Computed values

crystal, space group, functional, formation energy from the elements [eV atom⁻¹]
ordered ZnSe0.25S0.75, I-42m, r²SCAN, -0.94
La3InTe2, Immm, r²SCAN+rVV10, -1.43